Calculated properties

TASK gives tetragonal Al1 Ga1 S4 Zn1 in I-4, tetragonal a theoretical E_g of 4.3 eV. rev-vdW-DF2 gives orthorhombic C1 Y1 Zn1 in Cmcm, orthorhombic a theoretical E_g of 0.0 eV.